elementary step BH<sub>3</sub>* → BH<sub>2</sub>* + H* on B-covered Rh(111) with 23.8 preadsorbed B atoms per nm², periodic surface cell of 1.01 square nanometres by harmonic transition-state theory on RPBE//rev-vdW-DF2 (remark: the surface itself rearranges; the layer rearranges into a lower form than its reference; an adsorbed state may be short-lived; the layer has a lower arrangement that the search missed; counts from the reactant's rearranged layer; the top may be too high, as its layer is in a higher form than the reactant's) → log10 of the rate constant of the forward reaction in s⁻¹ at 200 °C 8.5, log10 of the rate constant of the forward reaction in s⁻¹ at 300 °C 9.2, log10 of the rate constant of the forward reaction in s⁻¹ at 400 °C 9.8, lg(k<sub>rev</sub>/s⁻¹) at 300 °C, site-normalised, unit coverages 9.9
CO* dissociation to C* and O* on the Ru(10-15) surface in the presence of preadsorbed oxygen (14.8 atoms/nm²), periodic surface cell of 1.35 square nanometres by harmonic transition-state theory on r2SCAN+rVV10//rev-vdW-DF2 (remark: the same calculation in rev-vdW-DF2 missed its lab check on clean surfaces' barriers; the barrier may be too high, as the path starts above the reactants' lowest state; the surface itself rearranges; the layer rearranges into a higher form than its reference, and a lower one may exist; the search may have missed a lower arrangement of the layer) → log10 of the rate constant of the forward reaction in s⁻¹ at 200 °C -24.5, log10 of the rate constant of the forward reaction in s⁻¹ at 300 °C -18.2, log10 of the rate constant of the forward reaction in s⁻¹ at 400 °C -13.7, log10(s<sub>r</sub>) at 300 °C, with s<sub>r</sub> the reactive sticking coefficient without blocking by the layer -21.8
HCN* dissociation to CN* + H* on the RhAl(110) surface exposing both Al and Rh by harmonic transition-state theory on rev-vdW-DF2 (remark: this method missed its lab check on barriers) → log10 of the rate constant of the forward reaction in s⁻¹ at 200 °C 6.5, log10 of the rate constant of the forward reaction in s⁻¹ at 300 °C 7.9, log10 of the rate constant of the forward reaction in s⁻¹ at 400 °C 8.9, lg(k<sub>rev</sub>/s⁻¹) at 300 °C, site-normalised, unit coverages 4.8, log₁₀ of the surface reaction probability per collision from the gas phase at 300 °C 0.0
CH<sub>3</sub>CH* dissociation to CH<sub>3</sub>C* + H* at the (111) surface of copper by harmonic transition-state theory on r2SCAN+rVV10//rev-vdW-DF2 (remark: the same calculation in rev-vdW-DF2 missed its lab check on barriers) → log10 of the rate constant of the forward reaction in s⁻¹ at 200 °C 6.1, log10 of the rate constant of the forward reaction in s⁻¹ at 300 °C 7.3, log10 of the rate constant of the forward reaction in s⁻¹ at 400 °C 8.1, lg(k<sub>rev</sub>/s⁻¹) at 300 °C, site-normalised, unit coverages 7.5
the reaction Ti(N(CH3)2)2* → Ti(N(CH3)2)* + N(CH3)2* on Al-terminated Al3Ti(110) by harmonic transition-state theory on optB88-vdW//rev-vdW-DF2 (remark: the same calculation in rev-vdW-DF2 missed its lab check on barriers) → log10 of the rate constant of the forward reaction in s⁻¹ at 200 °C 1.8, log10 of the rate constant of the forward reaction in s⁻¹ at 300 °C 3.7, log10 of the rate constant of the forward reaction in s⁻¹ at 400 °C 5.0
H<sub>2</sub>O + I → HI + OH reaction with all species adsorbed on Ir(111) by harmonic transition-state theory on rev-vdW-DF2 (remark: this method missed its lab check on barriers) → log10 of the forward reaction rate per site in s⁻¹ at unit coverages and 200 °C -8.9, log10 of the forward reaction rate per site in s⁻¹ at unit coverages and 300 °C -5.2, log10 of the forward reaction rate per site in s⁻¹ at unit coverages and 400 °C -2.7, lg(k<sub>rev</sub>/s⁻¹) at 300 °C, site-normalised, unit coverages 11.7
Si<sub>3</sub>H<sub>8</sub>(ads) → SiH<sub>3</sub>SiHSiH<sub>3</sub>(ads) + H(ads) on TiSi(210) (Si termination, b < c < a setting) by harmonic transition-state theory on RPBE//rev-vdW-DF2 (remark: an adsorbate has partly split; it probably has a faster way to split) → log10 of the rate constant of the forward reaction in s⁻¹ at 200 °C 7.7, log10 of the rate constant of the forward reaction in s⁻¹ at 300 °C 8.7, log10 of the rate constant of the forward reaction in s⁻¹ at 400 °C 9.4
the reaction chain-C6* → CCCCC* + C* on Si-terminated tetragonal MoSi2(112), chain-C6: a chain of bare carbon atoms by harmonic transition-state theory on RPBE//rev-vdW-DF2 (remark: the surface itself rearranges; only an estimate, as no saddle converged) → log10 of the rate constant of the forward reaction in s⁻¹ at 200 °C -6.4, log10 of the rate constant of the forward reaction in s⁻¹ at 300 °C -2.9, log10 of the rate constant of the forward reaction in s⁻¹ at 400 °C -0.4, lg(k<sub>rev</sub>/s⁻¹) at 300 °C, site-normalised, unit coverages 3.8
decomposition of surface-bound CH<sub>3</sub>OH to surface-bound CH<sub>3</sub> and OH on silicon-terminated Mo<sub>3</sub>Si(110) by harmonic transition-state theory on rev-vdW-DF2 (remark: this method missed its lab check on barriers) → log10 of the rate constant of the forward reaction in s⁻¹ at 200 °C -0.7, log10 of the rate constant of the forward reaction in s⁻¹ at 300 °C 1.8, log10 of the rate constant of the forward reaction in s⁻¹ at 400 °C 3.5, lg(k<sub>rev</sub>/s⁻¹) at 300 °C, site-normalised, unit coverages -9.4, log₁₀ of the surface reaction probability per collision from the gas phase at 300 °C -8.6
scission of surface-bound Ti(NH<sub>2</sub>)(HI)I into surface-bound Ti(NH<sub>2</sub>)I and HI on the N/Ti termination of TiN(100) by harmonic transition-state theory on rev-vdW-DF2 (remark: this method missed its lab check on barriers) → log10 of the rate constant of the forward reaction in s⁻¹ at 200 °C 11.1, log10 of the rate constant of the forward reaction in s⁻¹ at 300 °C 11.6, log10 of the rate constant of the forward reaction in s⁻¹ at 400 °C 11.8, lg(k<sub>rev</sub>/s⁻¹) at 300 °C, site-normalised, unit coverages 13.0
HCOOH + Cl → HCOO + HCl reaction with all species adsorbed on Mo(321) by harmonic transition-state theory on r2SCAN+rVV10//rev-vdW-DF2 (remark: the same calculation in rev-vdW-DF2 missed its lab check on barriers) → log10 of the forward reaction rate per site in s⁻¹ at unit coverages and 200 °C -3.5, log10 of the forward reaction rate per site in s⁻¹ at unit coverages and 300 °C -0.6, log10 of the forward reaction rate per site in s⁻¹ at unit coverages and 400 °C 1.4, lg(k<sub>rev</sub>/s⁻¹) at 300 °C, site-normalised, unit coverages 10.8
scission of surface-bound Al(CH<sub>3</sub>)<sub>3</sub> into surface-bound Al(CH<sub>3</sub>)<sub>2</sub> and CH<sub>3</sub> on the Al/Co termination of CoAl(110) by harmonic transition-state theory on optB88-vdW//rev-vdW-DF2 (remark: the same calculation in rev-vdW-DF2 missed its lab check on barriers; it probably has a faster way to split; DFT didn't follow the whole path) → log10 of the rate constant of the forward reaction in s⁻¹ at 200 °C 11.6, log10 of the rate constant of the forward reaction in s⁻¹ at 300 °C 11.7, log10 of the rate constant of the forward reaction in s⁻¹ at 400 °C 11.8, lg(k<sub>rev</sub>/s⁻¹) at 300 °C, site-normalised, unit coverages 4.9, log₁₀ of the surface reaction probability per collision from the gas phase at 300 °C 0.0